1. La2Te5 (space group Cmcm, #63): r²SCAN+rVV10 net magnetic moment 0.00 μB/atom
2. NbRaO3 (space group P63/mmc, #194): r2SCAN meta-GGA net magnetic moment 0.08 μB/atom
3. Mg3B4F2 (space group P-3m1, #164): vdW-DF3-opt2 net magnetic moment 0.00 μB/atom
4. Al2AuCuTe4 (space group I-4, #82): r2SCAN meta-GGA net magnetic moment 0.00 μB/atom
5. Sb4Te3 (space group R-3m, #166): r²SCAN+D4 net magnetic moment 0.00 μB/atom
6. RuAsSe (space group P-1, #2): r²SCAN+rVV10 net magnetic moment 0.00 μB/atom
7. Bi2Po3 (space group R-3m, #166): r²SCAN+rVV10 net magnetic moment 0.00 μB/atom
8. Cr3O8 (space group Cmmm, #65): r2SCAN meta-GGA (remark: the magnetic order is undecided) net magnetic moment 0.02 μB/atom
9. RuKO3 (space group Pm-3m, #221): r2SCAN meta-GGA net magnetic moment 0.00 μB/atom
10. AlInHfY3Si4 (space group Pm, #6): revTPSS net magnetic moment 0.00 μB/atom
11. MgSiB2O6 (space group R-3, #148): r2SCAN meta-GGA net magnetic moment 0.00 μB/atom
12. WTa2HfCu2O11 (space group C2/c, #15): r²SCAN+U net magnetic moment 0.00 μB/atom
13. CoMgLa (space group Cmcm, #63): r2SCAN meta-GGA net magnetic moment 0.00 μB/atom
14. PbSi2Se2 (space group P-3m1, #164): r²SCAN+rVV10 net magnetic moment 0.00 μB/atom
15. vanadium disilicide (space group Ccce, #68): r2SCAN meta-GGA net magnetic moment 0.00 μB/atom
16. Mo2VLa2TlO12 (space group P4/nbm, #125): r2SCAN meta-GGA net magnetic moment 0.00 μB/atom